DFT results

Calculations on gaseous WSF⁺ (triplet, cation of: fluorosulfidotungsten) with ωB97X-D3(BJ) yield a W-S distance of 2.043 Å, a W-F distance of 1.813 Å and a F-W-S angle of 111 degrees. With ωB97X-D3(BJ), we obtain for gaseous WS3 (name: tungsten trisulfide) a W-S distance (center to ligand) of 2.112 Å and a S-W-S angle of 109 degrees. Calculations on gaseous WS⁺ (quartet, cation of: tungsten monosulfide) with ωB97X-D3(BJ) yield a W-S distance of 2.035 Å. With ωB97X-D3(BJ), we obtain for gaseous WSCl⁻ (triplet, anion of: chlorosulfidotungsten) (remark: a ground state's spin is unsure) a W-S distance of 2.138 Å, a W-Cl distance of 2.346 Å and a Cl-W-S angle of 180 degrees.